r2SCAN predicts that ZrSSe (space group No. 5) has a mean Zr-site bond distance (CN = 6) of 2.636 Å.
PBE+D3(BJ) predicts that SnZrS$_{2}$Se$_{2}$ (space group No. 10) has a mean Zr-site bond distance (CN = 6) of 2.656 Å.
PBE+D3(BJ) gives TaZrS$_{4}$ (tantalum zirconium sulfide) (space group No. 10) a mean Zr-site bond distance (CN = 6) of 2.544 Å.
PBEsol predicts that BaPbZr$_{2}$O$_{6}$ (barium lead zirconium oxide) (space group No. 6) has a mean Zr-site bond distance (CN = 6) of 2.099 Å.
PBEsol gives Zr$_{3}$SiO$_{8}$ (space group No. 10) a mean Zr-site bond distance (CN = 6) of 2.086 Å.
PBE+D3(BJ) predicts that Hf$_{3}$ZrS$_{8}$ (hafnium zirconium sulfide) (space group No. 10) has a mean Zr-site bond distance (CN = 6) of 2.553 Å.